Computed values

At the TASK level, filled β-cristobalite-type CsTaN2 shows a strong-absorption onset (α = 10 μm⁻¹) of 3.145 eV, a reflectance at 589 nm of 16.79 %, a refractive index n (λ = 589 nm) of 2.388, an extinction coefficient k at 589 nm of 0.000, a refractive index n (λ = 193 nm) of 1.665 and an extinction coefficient k at 193 nm of 0.567.
At the DFT (PBEsol) level, normal spinel magnesium aluminum oxide (uniaxially strained by +1.5% along [111], zero transverse strain) (remark: doubtful: the k-mesh, or the interpolation on it, may be too coarse) shows a strong-absorption onset (α = 10 μm⁻¹) of 5.672 eV.
According to HSE06 hybrid DFT, CaSn2S3 [P-3m1] has a strong-absorption onset (α = 10 μm⁻¹) of 2.283 eV, a reflectance at 589 nm of 36.05 %, a refractive index n (λ = 589 nm) of 3.989, an extinction coefficient k at 589 nm of 0.246, a refractive index n (λ = 193 nm) of 1.313 and an extinction coefficient k at 193 nm of 2.111.
According to DFT (PBEsol), Ag2AlGaGeO6 [C2] has a strong-absorption onset (α = 10 μm⁻¹) of 3.939 eV, a reflectance at 589 nm of 14.36 %, a refractive index n (λ = 589 nm) of 2.221, an extinction coefficient k at 589 nm of 0.002, a refractive index n (λ = 193 nm) of 1.676 and an extinction coefficient k at 193 nm of 1.024.
According to HLE16, AgAl3In2Se8 [P-4] has a strong-absorption onset (α = 10 μm⁻¹) of 3.066 eV, a reflectance at 589 nm of 18.59 %, a refractive index n (λ = 589 nm) of 2.513, an extinction coefficient k at 589 nm of 0.076, a refractive index n (λ = 193 nm) of 2.414 and an extinction coefficient k at 193 nm of 1.487.
At the HSE06 hybrid DFT level, As1 K1 N2 [Fd-3m] shows a strong-absorption onset (α = 10 μm⁻¹) of 4.153 eV, a reflectance at 589 nm of 11.87 %, a refractive index n (λ = 589 nm) of 2.051, an extinction coefficient k at 589 nm of 0.003, a refractive index n (λ = 193 nm) of 2.239 and an extinction coefficient k at 193 nm of 0.634.
According to GW (G0W0@HSE06), Al1 B4 N3 P2 [R3m] has a strong-absorption onset (α = 10 μm⁻¹) of 5.393 eV, a reflectance at 589 nm of 18.12 %, a refractive index n (λ = 589 nm) of 2.482, an extinction coefficient k at 589 nm of 0.000, a refractive index n (λ = 193 nm) of 3.399 and an extinction coefficient k at 193 nm of 0.651.
According to DFT (PBEsol), LiSbS2 [Pnma] (at 3 GPa) has a strong-absorption onset (α = 10 μm⁻¹) of 1.909 eV, a reflectance at 589 nm of 37.00 %, a refractive index n (λ = 589 nm) of 4.022, an extinction coefficient k at 589 nm of 0.561, a refractive index n (λ = 193 nm) of 1.681 and an extinction coefficient k at 193 nm of 1.834.
At the DFT (PBEsol) level, ordered CuIn0.5Al0.5Se2 [Fmm2] shows a strong-absorption onset (α = 10 μm⁻¹) of 1.489 eV, a reflectance at 589 nm of 27.35 %, a refractive index n (λ = 589 nm) of 3.020, an extinction coefficient k at 589 nm of 0.684, a refractive index n (λ = 193 nm) of 1.966 and an extinction coefficient k at 193 nm of 2.154.
According to MVS, KBiTi2O6 [R3] has a strong-absorption onset (α = 10 μm⁻¹) of 3.588 eV, a reflectance at 589 nm of 18.18 %, a refractive index n (λ = 589 nm) of 2.486, an extinction coefficient k at 589 nm of 0.000, a refractive index n (λ = 193 nm) of 2.220 and an extinction coefficient k at 193 nm of 1.354.
At the HSE06 hybrid DFT level, Pb3 S4 [Pbam] shows a strong-absorption onset (α = 10 μm⁻¹) of 1.790 eV, a reflectance at 589 nm of 35.82 %, a refractive index n (λ = 589 nm) of 3.614, an extinction coefficient k at 589 nm of 1.111, a refractive index n (λ = 193 nm) of 1.332 and an extinction coefficient k at 193 nm of 1.956.
According to HSE06 hybrid DFT, Ir1 La6 O12 [R-3] (remark: doubtful: the run may have ended in a false, metastable or unconverged electronic or spin state) has a strong-absorption onset (α = 10 μm⁻¹) of 1.614 eV, a reflectance at 589 nm of 19.76 %, a refractive index n (λ = 589 nm) of 1.961, an extinction coefficient k at 589 nm of 1.004, a refractive index n (λ = 193 nm) of 2.443 and an extinction coefficient k at 193 nm of 0.921.
At the DFT (PBEsol) level, Be1 Mn1 S2 [I-42d] (pressurized to 3 GPa) shows a strong-absorption onset (α = 10 μm⁻¹) of 1.781 eV, a reflectance at 589 nm of 35.66 %, a refractive index n (λ = 589 nm) of 3.463, an extinction coefficient k at 589 nm of 1.270, a refractive index n (λ = 193 nm) of 2.156 and an extinction coefficient k at 193 nm of 1.148.
According to GW (G0W0@PBEsol), Mg2 Pb1 Te4 Zn1 [Pm] (uniaxial strain ε = +0.5% along [100]) has a strong-absorption onset (α = 10 μm⁻¹) of 2.543 eV, a reflectance at 589 nm of 27.02 %, a refractive index n (λ = 589 nm) of 3.165, an extinction coefficient k at 589 nm of 0.006, a refractive index n (λ = 193 nm) of 1.727 and an extinction coefficient k at 193 nm of 2.154.
At the r2SCAN meta-GGA level, Zn8S5Se2Te [P3m1] (+0.75% biaxial strain in the (0001) plane) shows a strong-absorption onset (α = 10 μm⁻¹) of 3.499 eV, a reflectance at 589 nm of 20.86 %, a refractive index n (λ = 589 nm) of 2.680, an extinction coefficient k at 589 nm of 0.034, a refractive index n (λ = 193 nm) of 2.320 and an extinction coefficient k at 193 nm of 2.237.
At the HSE06 hybrid DFT level, Cu1 Nb1 O3 [P21/c] shows a strong-absorption onset (α = 10 μm⁻¹) of 2.300 eV, a reflectance at 589 nm of 28.96 %, a refractive index n (λ = 589 nm) of 3.327, an extinction coefficient k at 589 nm of 0.094, a refractive index n (λ = 193 nm) of 2.595 and an extinction coefficient k at 193 nm of 1.144.
According to HSE06 hybrid DFT, epsilon-iron monosilicide [P213] (-1.5% equibiaxial strain in (110)) has a strong-absorption onset (α = 10 μm⁻¹) of 2.265 eV, a reflectance at 589 nm of 39.73 %, a refractive index n (λ = 589 nm) of 4.381, an extinction coefficient k at 589 nm of 0.349, a refractive index n (λ = 193 nm) of 2.889 and an extinction coefficient k at 193 nm of 2.176.
At the r2SCAN meta-GGA level, Cs1 F6 K1 Te1 [P312] shows a strong-absorption onset (α = 10 μm⁻¹) of 4.647 eV, a reflectance at 589 nm of 4.696 %, a refractive index n (λ = 589 nm) of 1.553, an extinction coefficient k at 589 nm of 0.000, a refractive index n (λ = 193 nm) of 1.344 and an extinction coefficient k at 193 nm of 0.001.
According to r2SCAN meta-GGA, Al1 B2 Lu1 O6 [R-3] (+2.4% equibiaxial strain in (0001)) has a strong-absorption onset (α = 10 μm⁻¹) of 6.780 eV, a reflectance at 589 nm of 8.230 %, a refractive index n (λ = 589 nm) of 1.805, an extinction coefficient k at 589 nm of 0.000, a refractive index n (λ = 193 nm) of 2.224 and an extinction coefficient k at 193 nm of 0.028.
At the r2SCANh level, zinc metastannate (ZnSnO3) [P4/mbm] shows a strong-absorption onset (α = 10 μm⁻¹) of 3.871 eV, a reflectance at 589 nm of 13.87 %, a refractive index n (λ = 589 nm) of 2.187, an extinction coefficient k at 589 nm of 0.009, a refractive index n (λ = 193 nm) of 2.136 and an extinction coefficient k at 193 nm of 0.633.
According to HSE06 hybrid DFT, InAlGe2O7 [C2/m] has a strong-absorption onset (α = 10 μm⁻¹) of 5.588 eV, a reflectance at 589 nm of 8.827 %, a refractive index n (λ = 589 nm) of 1.845, an extinction coefficient k at 589 nm of 0.000, a refractive index n (λ = 193 nm) of 2.159 and an extinction coefficient k at 193 nm of 0.306.
According to r2SCAN+rVV10, manganese(II) selenide (MnSe) [P-3m1] (-1% equibiaxial strain in (0001)) has a strong-absorption onset (α = 10 μm⁻¹) of 2.469 eV, a reflectance at 589 nm of 26.23 %, a refractive index n (λ = 589 nm) of 3.088, an extinction coefficient k at 589 nm of 0.178, a refractive index n (λ = 193 nm) of 2.395 and an extinction coefficient k at 193 nm of 1.537. Experiment gives unstrained MnSe (Fm-3m) a refractive index of 2.83 (extrapolated to infinite wavelength).
According to DFT (PBEsol), Al1 Hf2 Nb1 O8 [I-4m2] (-0.8% equibiaxial strain in (001)) has a strong-absorption onset (α = 10 μm⁻¹) of 4.122 eV, a reflectance at 589 nm of 14.27 %, a refractive index n (λ = 589 nm) of 2.214, an extinction coefficient k at 589 nm of 0.000, a refractive index n (λ = 193 nm) of 2.588 and an extinction coefficient k at 193 nm of 1.071.
At the HSE06+D3 level, S2 Se3 Te1 W3 [Cm] (applied [100]–[010] shear of +4.5%) shows a strong-absorption onset (α = 10 μm⁻¹) of 2.386 eV, a reflectance at 589 nm of 35.28 %, a refractive index n (λ = 589 nm) of 3.925, an extinction coefficient k at 589 nm of 0.038, a refractive index n (λ = 193 nm) of 2.524 and an extinction coefficient k at 193 nm of 2.242.